DFT results

r²SCAN run on ZnFe2O4 (R3m) finished: magnetization M = 0.71 Bohr magnetons per atom
r²SCAN run on GdIrIn (P-62m) finished: magnetization M = 0.00 Bohr magnetons per atom
r²SCAN run on Ba2CaUO6 (R-3) finished: magnetization M = 0.00 Bohr magnetons per atom
r²SCAN run on cubic Mg2Ge finished: magnetization M = 0.00 Bohr magnetons per atom
r2SCAN+rVV10 run on sulvanite Cu3NbTe4 (P-43m) finished: magnetization M = 0.00 Bohr magnetons per atom
r²SCAN run on Pr3Tm3AuBi2 (P-62m) (remark: 4f moments left out) finished: magnetization M = 0.55 Bohr magnetons per atom
GGA-PBE run on Au2BeAl (P21) finished: magnetization M = 0.00 Bohr magnetons per atom
GGA-PBE run on NaBiMn2O6 (Ima2) finished: magnetization M = 0.00 Bohr magnetons per atom